Computed values

gaseous WCl5(OEt), name: pentachloro(ethoxo)tungsten
functional: binary-encounter-Bethe (BEB) theory on G0W0 levels//ωB97X-D3(BJ)
remark: not checked against measurements
Maxwellian-averaged ionization rate coefficient at an electron temperature of 2 eV: 5.8e-16 m³/s
Maxwellian-averaged ionization rate coefficient at an electron temperature of 3 eV: 5.4e-15 m³/s
Maxwellian-averaged ionization rate coefficient at an electron temperature of 5 eV: 3.9e-14 m³/s
Maxwellian-averaged ionization rate coefficient at an electron temperature of 10 eV: 2.1e-13 m³/s

aluminum nitride (space group P63mc, No. 186), periodically ordered alloy containing 1 Sn_Al per 8 Al lattice sites, Al7SnN8 on the wurtzite lattice, uncharged Cm cell, tensile loading in the [0001] direction, other stresses held at zero
functional: DFT (PBEsol)
remark: may be of another magnetic state; the cell distorts with no load, and only one orientation of that was followed
true tensile stress at 1% strain: 2.80 GPa
true tensile stress at 2.5% strain: 7.11 GPa
true tensile stress at 5% strain: 14.3 GPa
true tensile stress at 7.5% strain: 21.0 GPa
true tensile stress at 10% strain: 26.5 GPa
true tensile stress at 12.5% strain: 29.8 GPa

TiN (space group Fm-3m), randomly placed S atoms on N sites, 2.9 per 100 lattice sites, or 6% of the N sites
functional: DFT (PBEsol)
DOS at EF: 0.41 states/(eV atom)

sinoite (disilicon dinitride oxide), C_N–C_N center, charge -1, spin 1/2, about C1 symmetry, nucleus: Si with 1 O at 1.64 Å, 2 N at 1.74 to 1.75 Å and 1 C at 1.76 Å, 4.47 Å from the atom with the most spin
functional: PBEsol on HSE06 geometries
spin density integrated over the atom's Voronoi cell: 0.021 electrons

gas-phase abstraction Rh(EtCp)(cod) + OH → Rh(cyclo[C(CH2CH2)CHCHCHCH])(cod) + H2O, cod: 1,5-cyclooctadiene
functional: transition-state theory with Eckart tunneling on r2SCAN-D4//ωB97X-D3(BJ)
remark: not checked against measurements
log₁₀ of the second-order rate constant (cm³ molecule⁻¹ s⁻¹) in the infinite-pressure limit at 100 °C: -9.5
log₁₀ of the second-order rate constant (cm³ molecule⁻¹ s⁻¹) in the infinite-pressure limit at 200 °C: -9.8
log₁₀ of the second-order rate constant (cm³ molecule⁻¹ s⁻¹) in the infinite-pressure limit at 300 °C: -10.2
log₁₀ of the second-order rate constant (cm³ molecule⁻¹ s⁻¹) in the infinite-pressure limit at 400 °C: -10.5

amorphous multicomponent oxide with In, Ga and Zn cations in a mole ratio of 5:1:6, Zn atom (bonded to 4 O; 2.85 Å from the defect) at an O vacancy holding one H (charge +1; as H on metal; the missing O was bonded to 2 In and 2 Zn; nearest metals In at 1.8 Å, In at 2.1 Å, Zn at 2.4 Å, Zn at 2.7 Å and Zn at 2.9 Å)
functional: HSE06 on r2SCAN geometries
remark: such values missed their lab check; a learned potential made the glass; includes a lasting rearrangement of the glass; the sign means little, as η is near 1
⁶⁷Zn quadrupole coupling constant (C_Q): 13.6 MHz

rhodium (space group Fm-3m, No. 225), step kink (step edge ∥ [011]) on the (100) surface, derived from the unreconstructed high-index (29 -5 3) face with one kink every 10.7 Å and 9.7 Å wide terraces
functional: r2SCAN+rVV10 on rescaled PBEsol geometries
remark: this method missed its lab check; not converged with the slab's thickness or the k-mesh
kink formation energy Ek: 217 meV
estimated mean separation of thermally excited kinks (25 °C, independent-kink approximation): 610 nm
estimated mean separation of thermally excited kinks (200 °C, independent-kink approximation): 27 nm
estimated mean separation of thermally excited kinks (400 °C, independent-kink approximation): 5.9 nm

HfO2:Gd (Pca2₁, 6.25% cation-site substitution, 1.56% of O sites vacant for charge balance), (111) film, +1% biaxial strain, Hf30Gd2O63 SQS cell, homogeneous polarization switching with polar and spacer layers interchanged
functional: r2SCAN+rVV10
remark: not checked against measurements; another path to the same state is lower
barrier height for polarization switching: 85.5 meV per formula unit

diffusion of Cl along the boundary of a Σ7 (321)[-111] symmetric tilt bicrystal of fcc Ir
functional: DFT (r2SCAN)
remark: this method missed its lab check
diffusion barrier of the Cl_IrV_Ir pair along [-111]: 2.29 eV
diffusion barrier of the Cl_IrV_Ir pair along [1-45]: 2.50 eV

adsorbate-free rutile-type GeO2(110), ordered monolayer of the phosphonic acid C4H11O3P (R-PO(OH)2 → RPO3H* + H*, R = butyl, H* on a surface anion)
functional: BEEF-vdW on rev-vdW-DF2 geometries
remark: not checked against measurements; sensitive to the slab's thickness; a small difference, which magnifies errors; at one density or more, a proton has passed between the heads, so the equation gives their average form
differential reaction energy per molecule from 2.80 to 3.74 molecules/nm² (negative = favorable): -0.9 eV

a single Mg adatom on monolayer MoTe2
functional: r2SCAN+rVV10
remark: this method missed its lab check on metal adatoms
energy of adsorption from the free atom (negative for stable adsorption): -0.347 eV

a-HfO2 (6.7 F/nm²), O atom (bonded to 2 H, and to Hf of the surface; donating an H bond to F) of intact adsorbed H2O, at a coverage of 0.84/nm²
functional: r2SCAN ΔSCF on r2SCAN+rVV10 geometries
remark: not checked against measurements; one small patch, and a learned potential made the glass; the surface is metastable, as it has a lower form; a bond of the surface opens
O 1s chemical shift referenced to the oxygen atom bonded to 2 H in the free H2O molecule: 0.19 eV
O 1s binding-energy shift excluding final-state relaxation, relative to O coordinated to 2 H in gaseous H2O: 2.14 eV
O 1s BE shift due to final-state effects, referenced to O with 2 bonded H neighbors in H2O vapor: -1.95 eV

cubic ceria, Ti_i
functional: DD-RSH-CAM
nearest-neighbour Ti–O distance, charge state +4: 1.84 Å
nearest-neighbour Ti–O distance, charge state +2: 2.24 Å
nearest-neighbour Ti–O distance, charge state +1: 2.16 Å
nearest-neighbour Ti–O distance, charge state 0: 2.28 Å

GaF3(01-12) plus one GaF3 unit, ligand transfer F* + Hhfac → hfac* + HF, which hands hfac to the added Ga atom (originally bonded to 6 F), in-plane supercell area: 2.01 nm2
functional: transition-state theory on r2SCAN+rVV10
remark: this method missed its lab check on barriers; a bond has opened before the start, over an unknown barrier; a lower path may exist; a surface atom is also pulled from its site; the barrier may be largely the molecule's release from another site
log10 k (k in s⁻¹) at 150 °C, starting from the adsorbed state: 3.2
log10 k (k in s⁻¹) at 250 °C, starting from the adsorbed state: 5.3
log10 k (k in s⁻¹) at 350 °C, starting from the adsorbed state: 6.6

gallium antimonide (space group F-43m, No. 216), tensile loading in the [110] direction, uniaxial stress state
functional: DFT (r2SCAN)
smallest Christoffel matrix eigenvalue ρv² over all directions at 17.5% tensile strain: 5.2 GPa

adsorbate-free rutile-type SnO2(110), ordered monolayer of the thiol C10H5F17S (R-SH → RS* + H*, R = 1H,1H,2H,2H-perfluorodecyl, H* on a surface anion)
functional: BEEF-vdW on rev-vdW-DF2 geometries
remark: this kind of calculation missed its lab check; sensitive to the slab's thickness
SAM packing density with the lowest energy per adsorbate (1.86 vs 2.33 vs 3.11): 2.33 molecules/nm²